DFT results

Compound	Symmetry	Method	Total magnetic moment per atom [μB/atom]
stannite Cu₂CdSiTe₄	I4̄2m	r²SCAN+rVV10	0.0
half-Heusler ZrRuTe	-	r²SCAN+rVV10	0.0
Ir1 Si2	C2/m	DFT-r2SCAN	0.0
Ce3 O9 Pt1 Zr1	Fmmm	DFT-r2SCAN	0.0